Simulation summary

At the DFT (r2SCAN) level, HgInBiSe (R3m) shows a mean density of states in a window of roughly ±0.2 eV centred on E<sub>F</sub> of 0.072 states/eV per atom.

According to DFT (PBEsol), MoIr<sub>2</sub>CuAl<sub>4</sub> (P4mm) has a mean density of states in a window of roughly ±0.2 eV centred on E<sub>F</sub> of 0.518 states/eV per atom, a spin polarization around the Fermi energy of 4.52 %, a Voigt–Reuss–Hill shear modulus of 79.86 GPa, a Hill-averaged Young's modulus of 210.6 GPa, a C<sub>11</sub> of 271.9 GPa and a C<sub>12</sub> of 170.9 GPa.

According to vdW-DF-cx, Pt<sub>2</sub>Cu<sub>2</sub>AsPS<sub>4</sub> (Cm) has a mean density of states in a window of roughly ±0.2 eV centred on E<sub>F</sub> of 0.089 states/eV per atom.

At the DFT (PBEsol) level, CGe<sub>2</sub>Si<sub>7</sub> (R3m) shows a mean density of states in a window of roughly ±0.2 eV centred on E<sub>F</sub> of 0.079 states/eV per atom, a Voigt–Reuss–Hill shear modulus of 56.88 GPa, a Hill-averaged Young's modulus of 142.3 GPa, a C<sub>11</sub> of 162.7 GPa, a C<sub>12</sub> of 60.03 GPa and a C<sub>13</sub> of 48.60 GPa.

According to BEEF-vdW, SrHgCu<sub>2</sub>As<sub>2</sub> (P-3m1) has a mean density of states in a window of roughly ±0.2 eV centred on E<sub>F</sub> of 0.330 states/eV per atom.

At the DFT (r2SCAN) level, MgPd<sub>2</sub>Cd<sub>3</sub> (P6/mmm) (on the lattice of MgPd2Zn3) shows a mean density of states in a window of roughly ±0.2 eV centred on E<sub>F</sub> of 0.313 states/eV per atom.

At the DFT (r2SCAN) level, WC-type zirconium monotelluride shows a mean density of states in a window of roughly ±0.2 eV centred on E<sub>F</sub> of 0.155 states/eV per atom and a mean magnitude of the group velocity on the Fermi surface of 3.159 10⁵ m/s.

According to DFT (r2SCAN), TaV<sub>2</sub>CN<sub>2</sub> (Cm) has a mean density of states in a window of roughly ±0.2 eV centred on E<sub>F</sub> of 0.611 states/eV per atom, a direction-averaged ω<sub>p</sub> of 3.379 eV and a direction-averaged resistivity scaling figure of merit (ρ<sub>0λ</sub>) of 11.79 10⁻¹⁶ Ω m².

According to DFT (PBEsol), CaScSe<sub>2</sub> (P4/mmm) (on the lattice of CaYSe2) has a mean density of states in a window of roughly ±0.2 eV centred on E<sub>F</sub> of 0.457 states/eV per atom and a mean magnitude of the group velocity on the Fermi surface of 5.175 10⁵ m/s.

According to optB88-vdW, PtCoNi<sub>2</sub>Si<sub>2</sub> (P4mm) (on the lattice of PtPdNi2Si2) has a mean density of states in a window of roughly ±0.2 eV centred on E<sub>F</sub> of 0.602 states/eV per atom, a spin polarization around the Fermi energy of -32.75 % and a highest spin moment of any atom of 0.339 μB.

According to WC, CuPdZnGa (F-43m) has a mean density of states in a window of roughly ±0.2 eV centred on E<sub>F</sub> of 0.281 states/eV per atom and a mean magnitude of the group velocity on the Fermi surface of 11.52 10⁵ m/s.

According to r²SCAN+SOC, Sc<sub>3</sub>W<sub>2</sub>Se (Immm) has a mean density of states in a window of roughly ±0.2 eV centred on E<sub>F</sub> of 1.067 states/eV per atom.

According to DFT (LDA), FePtNi (I4mm) (+2.4% biaxial strain in the (110) plane) has a mean density of states in a window of roughly ±0.2 eV centred on E<sub>F</sub> of 0.925 states/eV per atom, a mean magnitude of the group velocity on the Fermi surface of 3.610 10⁵ m/s, a spin polarization around the Fermi energy of -31.74 %, a highest spin moment of any atom of 2.608 μB, an E<sub>strain</sub> of 11.57 meV/atom and an avg. in-plane stress (+ = tension) of 6.047 GPa.

According to r²SCAN-L, TiZrTaSe<sub>6</sub> (P3m1) (+1.5% biaxial strain in the (0001) plane) has a mean density of states in a window of roughly ±0.2 eV centred on E<sub>F</sub> of 0.407 states/eV per atom.

According to DFT (PBEsol), ZrNi<sub>2</sub>As<sub>2</sub> (P-3m1) has a mean density of states in a window of roughly ±0.2 eV centred on E<sub>F</sub> of 0.660 states/eV per atom, a C<sub>11</sub> of 233.8 GPa, a C<sub>12</sub> of 110.8 GPa, a C<sub>13</sub> of 118.2 GPa, a C<sub>33</sub> of 205.0 GPa and a C<sub>44</sub> of -4.98 GPa.

According to DFT (PBEsol), CaAl<sub>2</sub>Ge<sub>2</sub> (P-3m1) (on the lattice of YAl2Ge2) has a mean density of states in a window of roughly ±0.2 eV centred on E<sub>F</sub> of 0.183 states/eV per atom.

According to SCAN+rVV10, WTiSi3C5 (P3m1) (-1.6% uniaxial strain along [11-20]) (remark: doubtful: the cells may differ in a second way, such as a distortion that only some of them made, so their differences needn't come from the stated change) has a mean density of states in a window of roughly ±0.2 eV centred on E<sub>F</sub> of 0.228 states/eV per atom, an E<sub>strain</sub> of 0.379 meV/atom and a uniaxial stress (tension positive) of -4.289 GPa.

According to PBEsol+SOC, C40 NbSi2 (P6422) has a mean density of states in a window of roughly ±0.2 eV centred on E<sub>F</sub> of 0.377 states/eV per atom.

At the hybrid DFT (HSE06) level, AuInBi (P63mc) shows a mean density of states in a window of roughly ±0.2 eV centred on E<sub>F</sub> of 0.393 states/eV per atom, a Voigt–Reuss–Hill shear modulus of 12.26 GPa, a Hill-averaged Young's modulus of 34.38 GPa, a C<sub>11</sub> of 83.20 GPa, a C<sub>12</sub> of 55.17 GPa and a C<sub>13</sub> of 48.19 GPa.

According to HISS, LiRu2Si (Fm-3m) has a mean density of states in a window of roughly ±0.2 eV centred on E<sub>F</sub> of 0.778 states/eV per atom and a mean magnitude of the group velocity on the Fermi surface of 6.194 10⁵ m/s.

According to WC, CaScPt2Al (I-4m2) has a mean density of states in a window of roughly ±0.2 eV centred on E<sub>F</sub> of 0.549 states/eV per atom.

At the WC+SOC level, WMoRuPt (Pmmm) shows a mean density of states in a window of roughly ±0.2 eV centred on E<sub>F</sub> of 0.603 states/eV per atom and a mean magnitude of the group velocity on the Fermi surface of 5.518 10⁵ m/s.

According to r²SCAN+SOC, Ta<sub>2</sub>Se<sub>3</sub> (P2<sub>1</sub>/m) (+2.4% biaxial strain in the (100) plane, other dimensions held) has a mean density of states in a window of roughly ±0.2 eV centred on E<sub>F</sub> of 0.398 states/eV per atom.

According to DFT (r2SCAN), AlLaPtAu (R3m) has a mean density of states in a window of roughly ±0.2 eV centred on E<sub>F</sub> of 0.556 states/eV per atom, a mean magnitude of the group velocity on the Fermi surface of 5.801 10⁵ m/s, a direction-averaged ω<sub>p</sub> of 5.147 eV, an in-plane Drude plasma frequency of 5.755 eV, a Drude plasma energy ħω_p along the c axis of 3.635 eV and a direction-averaged resistivity scaling figure of merit (ρ<sub>0λ</sub>) of 13.04 10⁻¹⁶ Ω m².

At the DFT (r2SCAN) level, W<sub>3</sub>TiC<sub>4</sub> (Pmm2) shows a mean density of states in a window of roughly ±0.2 eV centred on E<sub>F</sub> of 0.524 states/eV per atom.

According to DFT (r2SCAN), VCrPt<sub>4</sub> (Pmmm) (remark: doubtful) has a mean density of states in a window of roughly ±0.2 eV centred on E<sub>F</sub> of 0.755 states/eV per atom, a spin polarization around the Fermi energy of 23.90 % and a highest spin moment of any atom of 2.842 μB.

According to rVV10, HfSeTe (P3m1) (+1.2% uniaxial strain along [11-20]) has a mean density of states in a window of roughly ±0.2 eV centred on E<sub>F</sub> of 0.233 states/eV per atom, an E<sub>strain</sub> of 0.856 meV/atom and a uniaxial stress (tension positive) of 0.836 GPa.

According to optB88-vdW, ZrAgZn2 (Fm-3m) has a mean density of states in a window of roughly ±0.2 eV centred on E<sub>F</sub> of 0.476 states/eV per atom, a mean magnitude of the group velocity on the Fermi surface of 4.869 10⁵ m/s, a Voigt–Reuss–Hill shear modulus of 41.28 GPa, a Hill-averaged Young's modulus of 110.0 GPa, a C<sub>11</sub> of 138.2 GPa and a C<sub>12</sub> of 95.33 GPa.

According to optB88-vdW, Pb<sub>2</sub>GeSn (Pmm2) (at 1.5 GPa) has a mean density of states in a window of roughly ±0.2 eV centred on E<sub>F</sub> of 0.253 states/eV per atom.

At the DFT (r2SCAN) level, VCrIr<sub>3</sub>Mn<sub>3</sub> (P-6m2) (remark: doubtful: a missing or small moment may come from starting with too little spin, or none) shows a mean density of states in a window of roughly ±0.2 eV centred on E<sub>F</sub> of 1.278 states/eV per atom.

According to DFT (r2SCAN), γ-TiAl (P4/mmm) (+1.2% shear strain between [001] and [110]) has a mean density of states in a window of roughly ±0.2 eV centred on E<sub>F</sub> of 0.806 states/eV per atom, a mean magnitude of the group velocity on the Fermi surface of 4.043 10⁵ m/s, an E<sub>strain</sub> of 0.900 meV/atom and a shearing stress (τ) of 1.497 GPa.

According to hybrid DFT (HSE06), Pt<sub>2</sub>CuLi (Fm-3m) (on the lattice of Pt2CuZn) has a mean density of states in a window of roughly ±0.2 eV centred on E<sub>F</sub> of 0.401 states/eV per atom and a mean magnitude of the group velocity on the Fermi surface of 5.988 10⁵ m/s.